Calculated properties

ZnGa2GeN4 (I-42m); HSE06+D3; E_form -0.49 eV atom⁻¹
ScHfSi2 (Amm2); DFT-r2SCAN; E_form -0.84 eV atom⁻¹
SrAu2GeS4 (I222); r2SCAN+rVV10; E_form -0.80 eV atom⁻¹
NdBiO3 (R3c); DFT-r2SCAN; E_form -2.42 eV atom⁻¹